DFT results

According to r²SCAN on HSE06 geometries, Cl on the O site complexed with Ta on the Zr site in monoclinic zirconium oxide (charge -1, spin 1/2, on the O site with 3 Zr at a mean 2.09 Å, about C1 symmetry, nucleus: Zr with 6 O at 2.03 to 2.26 Å and 1 Cl at 2.60 Å, 3.64 Å from the atom with the most spin) (remark: hardly checked against measurements for such a metal; this charge is never the stable one; the isotropic part lacks core polarization; in a test radical the isotropic part was over 25% off the all-electron value) has a b(⁹¹Zr) (axial hf coupling, A∥ = a + 2b) of -0.82 MHz.